First-principles data

β-Si3N4(0001) with 6.0 NH2 and 6.0 NH per nm², surface N atom (bonded to 2 H and Si, and to Hf of the adsorbate; 0.1 Å above the adsorbate-free surface's top heavy atom) beside the adsorbed product of the step N-Hf(NEtMe)3* + NH3 → N-Hf(NH2)(NEtMe)2* + HNEtMe (earlier: Hf(NEtMe)4 binds at N-H and loses NEtMe as HNEtMe), coverage 0.67 per nm² by HSE06 ΔSCF on r2SCAN+rVV10 geometries (remark: its lab check passed, but had no case like this; the product may have lower forms) → N 1s core ionization energy (relative to the vacuum level of the surface with no adsorbate, calibrated using one experimental peak) 402.66 eV, N 1s chemical shift referenced to the substrate's own N 1s line 2.22 eV